DFT results

formula  space group  theory  lowest optical-branch frequency at the BZ center (negative for an imaginary mode) [cm^-1]
ZrGaAl2  I4/mmm  PET-OMAD-S (machine-learned potential)  86.94